Simulation summary

Formula  Symmetry  Theory  Result
monoclinic Ba2NbO(PO4)2F  P2_1, monoclinic  r2SCAN shifted to the HSE06 gap  principal refractive index at 589 nm (axis inclined 4° to c) 1.73; real part of the refractive index for E ∥ b at 589 nm 1.73; refractive index n for 589 nm light polarised nearly normal to the b–c plane 1.77
orthorhombic Tl2CuVS4  Fddd, orthorhombic  r2SCAN+rVV10  Tl 6s PDOS per atom integrated over occupied states 1.9; VBM-referenced center of mass of the occupied Tl 6s partial DOS -4.27 eV; Tl 6p PDOS per atom integrated over occupied states 0.9; Cu 3d PDOS per atom integrated over occupied states 9.6; VBM-referenced center of mass of the occupied Cu 3d partial DOS -2.26 eV; V 3d PDOS per atom integrated over occupied states 3.8
orthorhombic BaCaAuN  Cmcm, orthorhombic  r2SCAN meta-GGA  Ba 5p PDOS per atom integrated over occupied states 6.0; VBM-referenced center of mass of the occupied Ba 5p partial DOS -12.84 eV; Au 5d PDOS per atom integrated over occupied states 9.9; VBM-referenced center of mass of the occupied Au 5d partial DOS -3.87 eV; N 2p PDOS per atom integrated over occupied states 4.8; VBM-referenced center of mass of the occupied N 2p partial DOS -0.80 eV
cubic Y4Pd12In  Im-3m, cubic  r2SCAN meta-GGA  bulk modulus K 134 GPa